Calculated properties

Al2NiMo (#225) (+2% isotropic strain within the (001) plane) was studied in AM05, where its average DOS within approximately ±0.2 eV of the Fermi level equals 0.889 states/eV per atom, its Fermi-surface average of vF equals 3.612 10⁵ m/s and its mean biaxial stress (tension positive) equals 3.993 GPa.

Within HSE06, CrNb5 (#123) is found to have an average DOS within approximately ±0.2 eV of the Fermi level of 0.982 states/eV per atom.

Within AM05, InAgLi2 (#216) is found to have an average DOS within approximately ±0.2 eV of the Fermi level of 0.319 states/eV per atom, a Fermi-surface average of vF of 10.45 10⁵ m/s, an orientationally averaged unscreened plasma frequency of 7.417 eV and a direction-averaged ρλ of 9.716 10⁻¹⁶ Ω m².

Within BEEF-vdW, Sb2CrO2Te3 (#139) (lattice fixed to that of Sb2CrO2Se3) is found to have an average DOS within approximately ±0.2 eV of the Fermi level of 0.440 states/eV per atom, a spin polarisation near the Fermi level of 45.17 % and a maximum spin magnetic moment on a single atom of 2.969 Bohr magnetons.

LaAgSi (I41md) was studied in PBEsol, where its average DOS within approximately ±0.2 eV of the Fermi level equals 0.799 states/eV per atom, its GH equals 31.42 GPa, its VRH-averaged elastic modulus E equals 83.97 GPa, its elastic constant C11 equals 110.8 GPa, its elastic constant C12 equals 73.48 GPa and its elastic constant C13 equals 63.23 GPa.

YSr2Ba (#123) was studied in r²SCAN+SOC, where its average DOS within approximately ±0.2 eV of the Fermi level equals 1.253 states/eV per atom and its Fermi-surface average of vF equals 1.867 10⁵ m/s.

Within PBEsol, Zn2PtTa (#99) is found to have an average DOS within approximately ±0.2 eV of the Fermi level of 0.324 states/eV per atom, a Fermi-surface average of vF of 5.340 10⁵ m/s, a GH of 76.69 GPa, a VRH-averaged elastic modulus E of 199.4 GPa, an elastic constant C11 of 294.4 GPa and an elastic constant C12 of 93.56 GPa.

Sc2CuAg (P4/mmm) was studied in vdW-DF-cx (remark: doubtful), where its average DOS within approximately ±0.2 eV of the Fermi level equals 0.751 states/eV per atom and its Fermi-surface average of vF equals 3.656 10⁵ m/s.

Ta3S2 (#139) was studied in BEEF-vdW, where its average DOS within approximately ±0.2 eV of the Fermi level equals 0.443 states/eV per atom.

Pb2VO4 (I4/mmm) was studied in TM, where its average DOS within approximately ±0.2 eV of the Fermi level equals 0.290 states/eV per atom, its spin polarisation near the Fermi level equals 96.17 % and its maximum spin magnetic moment on a single atom equals 1.003 Bohr magnetons.

AgSr2 (#58) (under an applied pressure of 1 GPa) was studied in OFR2, where its average DOS within approximately ±0.2 eV of the Fermi level equals 0.722 states/eV per atom.

Within r2SCAN, Al2Ag3Au3 (#189) is found to have an average DOS within approximately ±0.2 eV of the Fermi level of 0.217 states/eV per atom.